r2SCAN+rVV10 predicts that a neutral vacant silver site (11-fold site) in In3Ag3Ni4 (space group P-3m1) (30 atoms per supercell, pure elements as reference) has an E_form of 1.17 eV.

r2SCAN gives a neutral Pt-on-Zr antisite in ZrMnPt2 (space group P4/mmm) (32-atom cell, from the pure elements) an E_form of 1.06 eV.

HSE06 gives a neutral vacant niobium site in NbZr2 (space group P4/nmm) (24-site supercell, μ_Nb at the Nb-rich limit) (remark: doubtful: it includes the strain energy of another functional's geometry) an E_form of 2.14 eV.

PBEsol predicts that a neutral vacant sulfur site (6-fold site) in CuThKS3 (space group Cmcm) (36 atoms per supercell, pure elements as reference) has an E_form of 4.50 eV.